First-principles data

Crystal	System	Theory	Remark	ΔV$_{vac}$ relative to the unmodified surface, referenced to the bulk-like potential in the slab interior [eV]
Cl-exchanged OH,H-co-terminated Ge(100)-(2×1) (one OH and one H per dimer, every OH on the same side of the row) with 0.8 OH per nm² converted to Cl	A = 1.28 nm² per surface cell	rev-vdW-DF2//r2SCAN+rVV10	r2SCAN+rVV10 missed its lab check on level shifts	0.28